Calculated properties

When HfZrTi2O8 in C222 is calculated with r2SCAN+rVV10 (remark: doubtful: it includes the strain energy of another functional's geometry), the E_form is -3.61 eV atom⁻¹. We ran rev-vdW-DF2 on a neutral W antisite on the Te site (W_Te) (site 2 of 3) in WMoSeTe3 in P3m1 (24-atom cell) (remark: doubtful) and found that its total magnetic moment per cell is 0.006 Bohr magnetons. When K5NaSb2O8 in P2 is calculated with GGA-PBE (remark: doubtful: it includes the strain energy of another functional's geometry), the ΔE_mix vs. P2/c K3SbO4 and P2/c Na3SbO4 is 6.887 meV/atom. When a 2D sheet of Hf2Zr2S4Te3Se is calculated with GGA-PBEsol, the enthalpy of mixing from the two-dimensional end members HfZrS2Se2 and HfZrS2Te2 of the same structure type is 3.247 meV/atom. We ran revTPSS on the neutral Te vacancy (V_Te) (next to 1 Bi and 2 Sc) in a sheet of BiScSeTe2 (20-atom cell, from the pure elements) (remark: doubtful: it includes the strain energy of another functional's geometry) and found that its defect formation enthalpy ΔHf is 2.15 eV. We ran GGA-PBE on Li2AgPb in F-43m and found that its D(E) averaged from about 0.2 eV below to about 0.2 eV above EF is 0.264 states/eV per atom and its average vF is 10.22 10⁵ m/s. We ran AM05 on the neutral O vacancy (V_O) (next to 2 Zr) in Ba2ZrSnO6 in P4/mmm (30-atom cell) (remark: doubtful: the moment doesn't fit the electron count, so bands are partly filled on this k-mesh) and found that its total magnetic moment per cell is 0.634 Bohr magnetons and its largest atomic spin magnetic moment is 0.158 Bohr magnetons. When InScGa2O6 in R3 is calculated with GGA-PBEsol, the calculated Eg is 2.83 eV. When BPC2 in P2221 is calculated with GLLB-SC, the calculated minimum direct band gap is 1.157 eV. We ran r²SCAN on the AlGa2B3N6(010) surface in Cm (4.3 Å film) and found that its electron affinity χ is 3.99 eV. We ran r²SCAN on NaAgGeS3 in P21 and found that its cell volume per atom is 23.6 A^3/atom. When the neutral Y vacancy (V_Y) in Y3SiF5 in P-62m (27-atom cell) is calculated with GGA-PBEsol (remark: doubtful), the total magnetic moment per cell is 1.001 Bohr magnetons.